Computed values

SiS₂(010) on TiO₂(112) [I4₁/amd] | r2SCAN+rVV10 with HSE06 band edges | valence offset (film less substrate): 1.43 eV | conduction offset (film less substrate): 1.71 eV
F-43m HoNiSb(110) on Pnma GeSe(001) | r2SCAN+rVV10 with HSE06 band edges (remark: 4f levels left out) | valence offset (film less substrate): -0.06 eV | conduction offset (film less substrate): -0.98 eV
AgGaS₂(101) on CuAlSe₂(101) | r2SCAN+rVV10 with HSE06 band edges (remark: not checked against measurements) | valence offset (film less substrate): -0.53 eV | conduction offset (film less substrate): -0.57 eV
P21/c Ba2TiO4(001) on P-3m1 SnS2(0001) | r2SCAN+rVV10 with HSE06 band edges | valence offset (film less substrate): 1.24 eV | conduction offset (film less substrate): 4.72 eV
F-43m SiC(110) on Fd-3m La2Zr2O7(110) | r2SCAN+rVV10 with HSE06 band edges | valence offset (film less substrate): 1.34 eV | conduction offset (film less substrate): -1.99 eV
InSb(110) on InGaSb₂(112) [zincblende (110)], lattice match 2 | r2SCAN+rVV10 (remark: not checked against measurements) | valence offset (film less substrate): -0.09 eV | conduction offset (film less substrate): -0.06 eV
I4/mmm Ba2ZrO4(001) on R-3 CaSnF6(11-20) | r2SCAN+rVV10 with HSE06 band edges | valence offset (film less substrate): 5.87 eV | conduction offset (film less substrate): 2.51 eV
Bi₁₂GeO₂₀(110) on cubic HfO₂(110) | r2SCAN+rVV10 with HSE06 band edges | valence offset (film less substrate): 0.70 eV
ZnAl₂Se₄(001) on t-HfO₂(001) | r2SCAN+rVV10 with HSE06 band edges | valence offset (film less substrate): 2.93 eV | conduction offset (film less substrate): -0.14 eV
Pa-3 MgTe2(100) on Fm-3m CdO(100) | r2SCAN+rVV10 with HSE06 band edges | valence offset (film less substrate): 1.22 eV | conduction offset (film less substrate): 2.08 eV
SnSe(100) [Pnma] on BaNiF₆(11-20) | r2SCAN+rVV10 with HSE06 band edges | valence offset (film less substrate): 3.51 eV | conduction offset (film less substrate): 0.52 eV
TiO₂(100) [P4₂/mnm] on ZnSb₂O₆(100) | r2SCAN+rVV10 with HSE06 band edges | valence offset (film less substrate): 0.46 eV | conduction offset (film less substrate): 1.02 eV